Formula  Symmetry  Case  Theory  Remark  (+1/-1) thermodynamic transition level above the valence band edge [eV]  (+1/-1) thermodynamic transition level below the conduction band edge [eV]
cubic Sc2O3  Ia-3  interstitial Ag  r²SCAN with HSE06 band edges  a lower state may be missing; the guest may have taken a host atom's site; less sure for a partly filled d or f shell; the host's gap may be too narrow  4.56  1.14